DFT results

Formula; Space group; Theory; Result
MoRu4Co3; Cmm2; DFT (r2SCAN); "DOS within ~0.2 eV of E_F 0.987 states/eV per atom; spin polarization near the Fermi level -6.17 %; highest spin moment of any atom 1.459 μB"
In3Ti4V; I4/mmm, No. 139; hybrid DFT (HSE06); DOS within ~0.2 eV of E_F 0.368 states/eV per atom
AuCo3Sn6; R-3m, No. 166; PET-OMat-S (machine-learned potential); heat of formation -0.1 eV atom⁻¹
Mg2O3Se2Zn3; P1, No. 1; DFT (r2SCAN); volume per atom 16 A^3/atom